Calculated properties

Compound  Symmetry  Case  Functional  Remark  Result  measured
wurtzite BN  -  neutral vacant B site, in the boron-rich limit, using a cell of 36 atoms  SevenNet-0 (machine-learned potential)  -  energy of formation 9.45 eV  -
LiBSe2  P3m1  (11-20) surface, 5.3 Å film  DFT-PBE  -  ionisation energy 5.03 eV  -
RuNiSi2  P21  -  DFT-PBE  -  isotropic shear modulus μ (Hill approximation) 95.44 GPa; Young's modulus (Voigt–Reuss–Hill average) 248.7 GPa; Voigt-Reuss-Hill Poisson ratio ν_VRH 0.303; polycrystalline longitudinal elastic wave velocity v_l 6.807 km/s; speed of sound (shear waves, polycrystal) 3.620 km/s; Debye temperature derived from elastic moduli 521.6 K  -
ordered Cd0.8Hg0.2S  #160  -  PET-OMat-S+D3(BJ) (machine-learned potential)  -  volume per atom 25.3 Å^3/atom  -
Sn2ReWS8  -  sheet  DFT-PBE  -  electron work function 5.68 eV  -
SiC3  #160  (11-20) surface, t_film = 8.5 Å  DFT-PBEsol  -  mean NN distance 1.584 Å; slab thickness between the outermost nuclei 7.331 Å; shortest nearest-neighbor distance 1.430 Å  -
Ga3PAs2  #186  (10-10) surface, t_film = 6.8 Å  DFT-PBE  doubtful: it includes the strain energy of another functional's geometry  surface energy σ 0.50 J/m^2  -
RbC8  #191  N substitutional on C (site 2 of 2), 4.17% N doping  DFT-PBE  -  lattice parameter a 4.960 Å; c 5.766 Å; ⟨d_NN⟩ (dopant site, 3-fold coordination) 1.427 Å; change in average atomic volume -0.942 %  -
Bi2Se3  -  atomically thin sheet  hybrid DFT (HSE06)  -  theoretical largest gap near E_F 1.479 eV; theoretical energy of the lowest unoccupied state relative to the highest occupied state 1.479 eV  -
B2 YRh  #221  (110) surface, t_film = 19.1 Å  DFT-PBEsol  -  theoretical energy band gap 0.00 eV  -
TlAlPAs  #156  (11-20) surface, t_film = 10.3 Å  DFT-PBEsol  -  theoretical minimum direct energy gap 0.734 eV  -
rock-salt BaS  Fm-3m  (110) surface, 20.2 Å film  hybrid DFT (HSE06)  -  electron affinity (EA) 1.87 eV  BaS (cubic, Fm-3m): electron affinity = 0.84 eV (800 K)
Hf3ZrS4Te4  Cm  -  PBE+D3(BJ)  -  D_calc 6.848 g cm⁻³; mean NN distance 2.647 Å; lattice parameter a 26.22 Å; unit-cell parameter b 3.720 Å; c 6.475 Å; cell angle beta (conventional cell) 103.6 deg  -
YAl3N4  Pmmm  -  PET-OMAD-S (machine-learned potential)  -  volume per atom 10.0 Å^3/atom  -
TiTaAl6  #123  -  DFT (r2SCAN)  -  DOS near E_F (about ±0.4 eV) 0.289 states/eV per atom  -
Zr3TeS5  -  sheet  DFT-PBE  doubtful: it includes the strain energy of another functional's geometry  mixing energy relative to isostructural ZrTe2 and ZrS2 sheets 1.023 meV atom⁻¹  -